We ran HISS on defect complex of an oxygen vacancy and an added hydrogen atom near the a-SiO2/a-InGaZnO4 heterointerface (a-SiO2 side of interface 1, d = 1.6 Å) (remark: one site in one model; a nearby site is lower; a lower state of another sort isn't counted; the passivant doesn't stay bonded at the defect; not checked against measurements) and found that its binding energy of H relative to a free H atom (positive if bound), charge state +1 before and after binding is 4.35 eV. When defect complex of an oxygen vacancy and an added hydrogen atom near the a-Al2O3/a-InGaZnO4 heterointerface (a-InGaZnO4 side of interface 2, d = 0.7 Å) is calculated with DFT-r2SCAN (remark: one site in one model; not checked against measurements), the binding energy of H relative to a free H atom (positive if bound), charge state +1 before and after binding is 4.28 eV.